ilmenite-type cadmium metastannate, In replacing Cd, 1 of 8 replaced; r2SCAN+D3(BJ)-ATM; substitution energy -0.20 eV
Pt₂Te₃ in R3̄m, Cd replacing Pt (next to 3 Pt and 3 Te), 1 of 16 replaced; MACE-MPA-0 (machine-learned potential) (remark: doubtful: it includes the strain energy of another functional's geometry); substitution energy 1.11 eV
Sr3Cu2Zn2Sb4 in P-3m1, Hg substituting for Zn, 1 in 6; SevenNet-l3i5 (machine-learned potential); substitution energy 0.34 eV
Heusler LiRhGa₂, Pd replacing Rh, 1 of 8 replaced; GGA-PBEsol; substitution energy 0.04 eV
CdZn₇Te₈ in P3m1, Al replacing Zn (site 5 of 7), 1 of 21 replaced; r2SCAN meta-GGA; substitution energy 1.46 eV
B2 CoGa in Pm3̄m, As replacing Co, 1 of 16 replaced; r2SCAN meta-GGA (remark: doubtful: the cells may be in different spin or electronic states, so their differences needn't come from the stated change); substitution energy 2.14 eV
In₄S₃Se₃ in C2, As replacing Se (site 2 of 2), 1 of 9 replaced; HSE06 hybrid DFT (remark: doubtful: it includes the strain energy of another functional's geometry); substitution energy 2.02 eV
Ti₂Ir₂Co₂GaAl in P4̄m2, Mn replacing Ti (site 1 of 2), 1 of 8 replaced; SevenNet-l3i5 (machine-learned potential) (remark: doubtful: it relaxed to a cell whose proportions differ from the given one's by over 8%); substitution energy 1.13 eV
Chevrel-phase Mo₆SnSe₈, As replacing Sn, 1 of 4 replaced; r2SCAN meta-GGA; substitution energy 1.36 eV
TiSn2S2Se4 in P-3m1, Sc substituting for Ti, 1 in 4; MACE-MPA-0 (machine-learned potential) (remark: doubtful: it includes the strain energy of another functional's geometry); substitution energy -0.80 eV
Hf2Zr3TiN6 in C2/m, V substituting for Hf, 1 in 6; GGA-PBEsol; substitution energy 1.83 eV
GaAl₂P₃ in Pm, Si replacing P (site 4 of 6), 1 of 12 replaced; DFT-LDA (remark: doubtful: it includes the strain energy of another functional's geometry); substitution energy 2.02 eV
AgCuSb in P4/nmm, Si substituting for Sb, 1 in 8; DFT-LDA (remark: doubtful: it includes the strain energy of another functional's geometry); substitution energy 0.34 eV
PbO₂ (lead(IV) oxide) in Pnma, Li replacing Pb, 1 of 8 replaced; optB88-vdW; substitution energy 3.28 eV
SrLa₂Sn₂ in P4/mbm, Sb replacing Sn, 1 of 12 replaced; GGA-PBEsol; substitution energy -0.79 eV
PtAg₃ in Pm3̄m, Fe replacing Pt, 1 of 8 replaced; DFT-LDA (remark: doubtful: it includes the strain energy of another functional's geometry); substitution energy 1.52 eV